Relaxed structures from a DFT study of the gas-phase oxidative addition Ir(acac)(CO) + HBr → IrH(acac)Br(CO); acac: acetylacetonate

They can include metastable forms and fragments. Learned potentials proposed many of the starting structures.

A free molecule (1 Br, 6 C, 8 H, 1 Ir and 3 O atoms, singlet), relaxed in ωB97X-D3(BJ):
19
pbc="F F F"
Ir 2.033 -0.406 -0.39
Br 3.293 -1.066 -2.354
C -1.848 -0.304 -2.284
H -2.862 -0.065 -1.941
H -1.558 0.384 -3.094
H -1.826 -1.322 -2.701
C -0.829 -0.208 -1.18
O 0.363 -0.5 -1.539
C -1.226 0.164 0.113
H -2.281 0.389 0.267
C -0.386 0.22 1.236
C -0.962 0.562 2.587
H -0.76 -0.266 3.283
H -0.45 1.453 2.98
H -2.043 0.748 2.544
O 0.87 -0.008 1.249
C 3.592 -0.424 0.606
O 4.557 -0.428 1.214
H 2.325 1.077 -0.596

The reactants' complex (1 Br, 6 C, 8 H, 1 Ir and 3 O atoms, singlet), relaxed in ωB97X-D3(BJ):
19
pbc="F F F"
Ir 1.573 1.365 -0.038
C -2.278 0.7 1.726
H -2.999 -0.126 1.686
H -1.964 0.867 2.767
H -2.764 1.625 1.378
C -1.057 0.439 0.877
O -0.175 1.351 0.948
C -0.989 -0.738 0.103
H -1.839 -1.417 0.163
C 0.069 -1.11 -0.731
C 0.001 -2.404 -1.501
H -0.935 -2.95 -1.324
H 0.852 -3.04 -1.212
H 0.1 -2.19 -2.577
O 1.14 -0.433 -0.917
C 2.017 2.968 0.712
O 2.301 3.981 1.184
Br 3.648 1.186 -1.33
H 3.298 -0.075 -1.915
